DFT results

According to DFT (r2SCAN), the Ta-Hf compound Ta3Hf4 (space group I4/mmm) has a frequency of the lowest Γ-point optical mode (negative values denote imaginary frequencies) of 52.65 cm-1.